First-principles data

formula, system, method, remark, result
breaking of the Ge-O bond by HCl(aq) in germanium silicate modeled as the cluster GeF3-OSi(OH)3, "explicit solvation by 3 extra waters, 1 molar etchant in preassociated form, associative channel", ωB97M-V/SMD//B3LYP-D4, "this method missed its lab check; no saddle was found, so a constrained structure stands in for it", electronic energy of the first transition state (Ge-Cl bond formation) relative to the separated reactants -46.5 kJ/mol
"GaN (wurtzite), Be content 25% and Zr content 25% of cation sites", "zero external stress, random alloy modelled by one Ga24Be12Zr12N48 SQS, no domain walls", PBEsol, the same calculation in r2SCAN+rVV10 missed its lab check, "piezoelectric charge coefficient (d33) 10.9 pm/V; piezoelectric charge coefficient (d31) -4.3 pm/V; piezoelectric charge coefficient (d15) -1.9 pm/V; thin-film piezoelectric coefficient d33,f along c, substrate-clamped 6.87 pm/V"
the reaction IrCl(CO)3* → IrCl(CO)2* + CO* on Al/Ir-terminated IrAl(110) precovered with 15.6 Ir per nm², 1.02 nm² cell, RPBE//rev-vdW-DF2, "it may split as it lands; the barrier may be far too high, as the path may not begin at the reactant's lowest pose", activation barrier relative to the adsorbed reactant 0.46 eV
TiCl4 on the Al-terminated (110) surface of Al3Ti precovered with 17.1 H/nm², lateral cell area: 1.4 nm², r2SCAN+rVV10//rev-vdW-DF2, the same calculation in rev-vdW-DF2 missed its lab check on clean surfaces; an adsorbed state may be short-lived; the search may have missed a lower arrangement of the layer; it binds differently on the clean surface, adsorption energy difference from the bare surface (positive if weaker) 0.88 eV
gas-phase oxidative addition Ru(Me-amd)2(CO) + N2H4 → Ru(Me-amd)2(NH2)2(CO), "Me-amd: N,N'-dimethylacetamidinate", ωB97X-D3(BJ), "a species has a lower, rearranged form", Hirshfeld charge of the ruthenium atom in the product 0.58 e
H abstraction from HCHO* forming HCO* and H* on Ir(111) functionalized with 3.1 acac per nm², "1.61 nm² cell, acac: acetylacetonate", RPBE//rev-vdW-DF2, "the layer has a lower arrangement that the search missed; the layer rearranges into a higher form than its reference, and a lower one may exist; the search may have missed a lower arrangement of the layer; any barrier to entering the layer is left out; the saddle is mainly another motion than the bond's breaking", energy of the activated complex relative to the reactant in the gas phase 0.38 eV
silicon, "defect pair of Mn in an interstitial position and an Au substitutional, total magnetic moment 4 μB for q = 0 and 5 μB for q = -1", r²SCAN, "the carrier changes its orbital on the way; from an extrapolated curve; such barriers missed their lab check, and real ones can be far lower", "classical thermal barrier for hole capture from the 1D configuration-coordinate model, starting charge state -1 1.78 eV"
"gallium zinc oxide (amorphous, 5 Ga per 1 Zn)", "O atom (bonded to 2 Ga and 1 Zn at 1.83 to 1.92 Å), no defects, quench #7", r2SCAN with semicore states, such values missed their lab check; a learned potential made the glass, ¹⁷O quadrupolar coupling constant C_Q 6.66 MHz